Simulation summary

| compound | symmetry | system | method | calculated band-gap energy [eV] |
|---|---|---|---|---|
| (101̄0)-oriented MnFe₂ surface | P3̄m1, no. 164 | film 6.8 angstroms in thickness | PBEsol | 0.00 |